{"compound": "gamma-Si3N4", "space_group": "Fd-3m, #227", "method": "SevenNet-0 (machine-learned potential)", "energy per atom referenced to the P31c structure [meV per atom]": 172.3}
{"compound": "β-Ge3N4", "space_group": "P63/m", "method": "PBE+D3(BJ)", "remark": "doubtful: it includes the strain energy of another functional's geometry", "energy per atom referenced to the P31c structure [meV per atom]": 0.94}
{"compound": "spinel Sn3N4", "method": "r²SCAN+D3(BJ)", "remark": "doubtful: it includes the strain energy of another functional's geometry", "energy per atom referenced to the P31c structure [meV per atom]": -165.7}